Compound, Space group, System, Theory, Remark, Result
Fe3Ni, Pm-3m, on the lattice of Fe3Pt, DFT (PBEsol), doubtful, net spin moment 2.11 Bohr magnetons per atom
AgCoAl2, R3m, -, EAM (force field), -, Voigt–Reuss–Hill shear modulus 41.77 GPa; aggregate Young's modulus Y (VRH) 111.7 GPa; C11 185.4 GPa; C12 91.50 GPa; C13 77.71 GPa; C33 168.2 GPa
Cu2Cd2N, P4/mmm, under an applied pressure of 6 GPa, PBEsol+D3(BJ), -, density of states within about 0.2 eV of the Fermi energy 0.353 states/eV per atom
ordered W0.5Mo0.5Se2, P-6m2, -3.6% (0001) biaxial strain, DFT-LDA, -, "strain energy per atom 41.96 meV per atom; average in-plane normal stress (+ tensile, − compressive) -9.976 GPa"